Crystal & Symmetry & Theory & Computed band gap [eV] & measured \\
\hline
Rb2CuNi3F12 & R-3m & r²SCAN+U & 0.00 & - \\
MgNiSnO(PO4)2 & Pnma & HSE & 4.62 & - \\
MgNiGa5 & P4/mmm & r²SCAN & 0.00 & - \\
orthorhombic AsBa$_{4}$Br$_{3}$ & Cmmm & HSE & 0.00 & - \\
Cs$_2$InAlSe$_4$ & C2 & r²SCAN+rVV10 & 2.77 & - \\
Zr$_3$Sn$_2$ & P4/mbm & r²SCAN & 0.00 & - \\
YMgInGa & Pmmm & r²SCAN & 0.00 & - \\
Rb$_2$LaYTe$_4$ & P2/m & HSE & 2.08 & - \\
Pu2Cl3F & C2/m & HSE & 0.25 & - \\
K3ZnNi2F9 & P-3m1 & HSE & 6.33 & - \\
LaRh$_2$Al$_5$ & Immm & r²SCAN & 0.00 & - \\
C$_{16}$H$_8$F$_4$N$_2$ & C2/c & r²SCAN+rVV10 & 3.21 & - \\
AgAlTe$_2$ & I$\bar{4}$2d & HSE & 2.12 & band gap 2.35 eV (chalcopyrite) \\
NaLiTlCl$_3$ & P2$_1$/m & HSE & 5.08 & - \\
Ba$_2$HIO$_6$ & Cm & HSE & 4.24 & - \\
Ti$_9$SnO$_{20}$ & C2/m & HSE & 3.44 & - \\